Calculated properties

| Formula | Space group | Method | Remark | Energy of mixing from ZrSe2 and HfSe2 in the Pca21 structure [meV/atom] |
|---|---|---|---|---|
| ordered Hf<sub>0.25</sub>Zr<sub>0.75</sub>Se<sub>2</sub> | P1, no. 1 | LAK | doubtful: it includes the strain energy of another functional's geometry | 0.078 |